Simulation summary

Calculations on the band of the Si-O stretch of O bonded to Hf and Si (the lower in wavenumber of 2 such; 3 modes per cell) at the reacting site after the step O-H* + (O)2Hf(NEtMe)2* → (O)3Hf(NEtMe)* + HNEtMe (earlier: Hf(NEtMe)4 binds at O-H and loses NEtMe as HNEtMe, then the grafted group loses NEtMe as HNEtMe to another O-H) on amorphous SiO2 with 4.1 OH per nm² (1.5 nm² cell) with rev-vdW-DF2 (remark: such values missed their lab check in r2SCAN+rVV10; one small patch, and a learned potential made the glass; the product may have lower forms) yield a harmonic wavenumber (intensity-weighted mean) of 936 cm-1.
Calculations on Sc on Hf's site next to interstitial Cu in monoclinic HfO2 (P21/c) (charge -1, spin 1/2, about C1 symmetry, nucleus: O with 1 Cu at 1.94 Å, 2 Hf at 2.09 to 2.13 Å and 1 Sc at 2.14 Å, 1.94 Å from the atom with the most spin) with r2SCAN on HSE06 geometries (remark: this charge is never the stable one) yield a quadrupole coupling eQVzz/h of ¹⁷O of -2.39 MHz and a net spin on the atom (in its Voronoi cell) of 0.069 electrons.
Calculations on a surface Ni atom (bonded to H and 5 Si, and to Si of the adsorbate; 0.2 Å above the adsorbate-free surface's top heavy atom) beside intact adsorbed SiH3(NMe2) on clean NiSi(010) surface (indexed in Pnma with b as the shortest axis) (surface coverage 0.89 nm⁻²) with r2SCAN ΔSCF on r2SCAN+rVV10 geometries (remark: its lab check passed, but had no case like this; the thin slab distorts; the surface is metastable, as it has a lower form) yield a core-level Ni 2p3/2 binding-energy shift (relative to the substrate's own line) of -0.46 eV, an initial-state part of the Ni 2p3/2 shift (relative to the substrate's own line) of -0.26 eV and a final-state (screening) part of the Ni 2p3/2 shift (relative to the substrate's own line) of -0.20 eV.
Calculations on a regular germanium-germanium bond near the interface of GeO₂ with (001) germanium (structural model 2) (0.0 Å into the Ge from interface 1, total charge 0, reaction: Ge-Ge + HF → Ge-F + H-Ge) with r2SCAN + harmonic transition-state theory (remark: one path at one site in one model; may include a change elsewhere in the stack; the products have a lower arrangement; only H's modes are counted; no tunnelling; not checked against measurements) yield a kinetic isotope effect on the reverse rate, hydrogen over deuterium (at 125 °C) of 2.5 and a kinetic isotope effect on the reverse rate, hydrogen over deuterium (at 400 °C) of 1.8.
Calculations on N at the Σ9 (114)[1-10] symmetric tilt grain boundary in bcc W (interstitial, 1.17 solute atoms per nm²) with PBEsol + Landauer transport (remark: the same calculation in r2SCAN missed its lab check on pure metals' clean boundaries; may not be converged) yield a specific resistance added to the clean boundary's of 0.030 fΩ m², a specific resistance of 1.26 fΩ m², a mean electron reflection probability of 54.5 % and a Landauer conductance per area of 0.4337 ×10¹⁵ S/m².
Calculations on Hf in solid solution in orthorhombic IrSi (Pnma) (rich limits from the elemental reference phases or the onset of spontaneous vacancy formation, neglecting secondary compound phases) with PBEsol on r2SCAN geometries (remark: the same calculation in r2SCAN missed its lab check) yield an equilibrium activation energy of diffusion by Ir vacancies, from its most stable site (Ir-rich) of 5.39 eV and an equilibrium activation energy of diffusion by Ir vacancies, from its most stable site (Si-rich) of 3.01 eV.
With HISS, we obtain for a Cu substitutional on Ti in rutile (TiO₂) (total spin moment of 2 μB in the -1 charge state and 1 μB in the -2 charge state) (remark: depends on the cell's size; the host also self-traps holes; such values missed their lab check) a vertical emission energy if radiative (hole capture at charge -2) of 0.16 eV and a vertical photoionization energy (hole release from charge -1) of 2.06 eV.
Calculations on an ordered monolayer of the thiol C10H5F17S (R-SH → RS* + ½ H2, R = 1H,1H,2H,2H-perfluorodecyl) on bare Rh(111) (2.3 molecules per nm², 1 per cell) with r2SCAN+rVV10 on rev-vdW-DF2 geometries (remark: this kind of calculation missed its lab check; such changes were mostly too negative) yield a change in work function on coating of -0.19 eV.
Calculations on O vacancy with added S near the amorphous HfO₂/amorphous SiO₂ interface (a-HfO₂ side of interface 1, d = 1.2 Å) with TASK (remark: one site in one model; the defect moves or rebonds away from this site; includes a wider rearrangement of the stack; the same calculation in HSE06 missed its lab check) yield a transition level above valence band of amorphous HfO2 (+4/0) of 1.30 eV.
Calculations on the reaction Ru(chd)(CO)3* → Ru(chd)(CO)2* + CO* on Ru(10-15) precovered with 5.9 CO per nm² (1.69 nm² cell, chd: 1,3-cyclohexadiene) with RPBE//rev-vdW-DF2 yield an activation barrier from the adsorbed reactant of 0.16 eV.
With LAK on r2SCAN geometries, we obtain for a Ga atom (bonded to 5 O at 1.85 to 2.04 Å) in indium gallium oxide (amorphous, 1 In per 5 Ga) (pristine structure from quench run 3) (remark: such values missed their lab check; a learned potential made the glass) a quadrupole coupling C_Q of ⁷¹Ga of 12.3 MHz.
With r2SCAN+rVV10, we obtain for Zn₀.₆₇Mg₀.₃₃O (wurtzite), Si content 2.08% of cation sites, compensating cation vacancies 2.08% of cation sites (fully relaxed, single Zn₃₀Mg₁₆SiO₄₈ SQS) a mean Born effective charge of O (perpendicular to c) of -1.95 e and a mean Born effective charge of O (along c) of -2.01 e.
Calculations on Na_Ti substitutional defect in amorphous Ru₅₀Ti₅₀ (mean value over the sites sampled) with PBEsol on r2SCAN geometries (remark: not checked against measurements; a learned potential made the glass; other atoms move most in some hops; some hops don't start from their lowest state; only 1 site gave a value; sites were chosen for an easy hop of the host's atom) yield a barrier to hop into a neighbouring Ti vacancy of 0.07 eV.
Calculations on the gas-phase dissociative electron attachment e⁻ + NbCl4(OSiMe3) → NbCl4 + OSiMe3⁻ with B2GP-PLYP-D3(BJ)//ωB97X-D3(BJ) (remark: not checked against measurements) yield a thermochemical threshold energy at 0 K of 1.37 eV.
With harmonic transition-state theory on optB88-vdW//rev-vdW-DF2, we obtain for dissociation of adsorbed SiHCl₃ into SiHCl₂* and Cl* on Ni-terminated δ-Ni₂Si(100) (lattice parameters b < a < c) bearing 13.4 Si atoms per nm² (A = 1.05 nm²) (remark: the same calculation in rev-vdW-DF2 missed its lab check on clean surfaces' barriers) a log10 of the forward rate constant in s⁻¹ (200 °C) of 6.5, a log10 of the forward rate constant in s⁻¹ (300 °C) of 7.5, a log10 of the forward rate constant in s⁻¹ (400 °C) of 8.2 and a log10 of the reaction probability per collision from the gas (300 °C) of -3.7.
With LAK on r2SCAN+rVV10 geometries, we obtain for 2H-MoS₂ (P63/mmc) substitutionally doped with niobium to 5.8×10²⁰ cm⁻³ (3.12% of the molybdenum sites) (non-SOC calculation, bulk layered phase, ordered array of charge-neutral dopants, undoped lattice constants from r2SCAN+rVV10) (remark: the same calculation in HSE06 missed its lab check) an optical effective mass (undoped host with as many holes in rigid bands) of 0.836 m_e and a unscreened plasma energy (undoped host with as many holes in rigid bands) of 0.975 eV.
Calculations on an In atom (bonded to 6 O at 2.13 to 2.37 Å) in a-In–Ga–Zn–O with cation ratio In:Ga:Zn = 2:1:2 (pristine structure from quench run 7) with r2SCAN with semicore states (remark: such values missed their lab check, which had only other elements; a learned potential made the glass) yield a quadrupole coupling C_Q of ¹¹⁵In of 156 MHz.
Calculations on the complex formed by a N substitutional on O and an In substitutional on Zn in wurtzite ZnO (charge +1, spin 1/2, about C1 symmetry, nucleus: Zn with 3 O at 1.95 to 1.99 Å and 1 N at 1.99 Å, 1.99 Å from the atom with the most spin) with HSE06 (remark: the isotropic part lacks core polarization) yield an isotropic ⁶⁷Zn hyperfine coupling a of -14.1 MHz and an axial ⁶⁷Zn hyperfine coupling b (A∥ = a + 2b) of 3.73 MHz.
With r2SCAN, we obtain for a V_O carrying 2 extra H atoms near the amorphous SiO₂/orthorhombic Hf₀.₅Zr₀.₅O₂(100) interface (a-SiO₂ side of interface 1, d = 1.9 Å) (remark: one site in one model; shallow levels aren't counted; the passivant doesn't stay bonded at the defect; the defect moves or rebonds away from this site) a stable charge with the Fermi level at the VBM of orthorhombic Hf0.5Zr0.5O2 of 4 e and a stable charge with the Fermi level at the CBM of orthorhombic Hf0.5Zr0.5O2 of -2 e.
Calculations on an O atom (of a hydroxyl; neighbours Ga at 2.04 Å (which has 5 O), Zn at 2.17 Å (6 O), In at 2.36 Å (5 O); H at 0.972 Å; 0.97 Å from the defect) at interstitial H (charge +1; as a hydroxyl; nearest metals Ga at 2.5 Å, In at 2.5 Å, Ga at 2.8 Å, Zn at 2.9 Å and In at 2.9 Å) in amorphous In-Ga-Zn oxide (In:Ga:Zn = 2:1:3) (1 eV broadening, energy scale calibrated to ZnO's measured peak) with r2SCAN with a full core hole (remark: not checked against measurements; a learned potential made the glass) yield a peak cross-section of the O K-edge absorption (1st of 3 peaks) of 1.08 Mb, a peak cross-section of the O K-edge absorption (2nd of 3 peaks) of 1.35 Mb and a peak cross-section of the O K-edge absorption (3rd of 3 peaks) of 0.67 Mb.
With r2SCAN, we obtain for Cl at a vacancy trap on the Zr sublattice of orthorhombic ZrSi₂ (Cmcm) (Cl adjacent to 3 Zr and 7 Si, with off-site displacement of host Si) a vibrational energy ħω of Cl in the fixed host (lowest of three modes) of 22 meV, a vibrational energy ħω of Cl in the fixed host (middle of three modes) of 24 meV and a vibrational energy ħω of Cl in the fixed host (highest of three modes) of 25 meV.
Calculations on the reaction Si-N + HCl → Si-Cl + H-N of one molecule with one Si-N bond in vitreous Hf₂Si₂O₅N₂ (one 1.75 Å Si-N bond singled out for a low TS, attacked Si center bearing 2 O and 2 N, outgoing N attached to 3 Si with its other bonds 110° and 120° from the one that breaks) with PBE0-D3(BJ) on r2SCAN+rVV10 geometries (remark: the same calculation in r2SCAN+rVV10 missed its lab check on reaction energies; a learned potential made the glass; other bonds change too; the search is unsure in glasses with a metal; the attacked bond doesn't fully break) yield a reaction energy (from the free gas and the empty glass, negative if favourable) of 0.33 eV.
With r2SCAN+rVV10, we obtain for polar orthorhombic (Pca21) HfO2 with Lu on 6.25% of the cation sites and compensating vacancies on 1.56% of the O sites ((111) film at 0% biaxial strain, one quasi-random Hf30Lu2O63 cell, uniform polarization reversal with oxygen crossing the cation planes, through Pbcm) a mean travel of the anions relative to the cations of 0.701 Å and an effective charge of an anion over its travel of -2.03 e.
With RPBE//rev-vdW-DF2, we obtain for the reaction MoCp2Cl2* → MoCpCl2* + (Cp)* on Mo(110) precovered with 9.1 CO per nm² (1.75 nm² cell) (remark: the barrier may be far too high, as the path may not begin at the reactant's lowest pose; any barrier to entering the layer is left out; no saddle, and the path may rise further) an energy of the proposed path's top relative to the gas-phase reactant of 1.37 eV.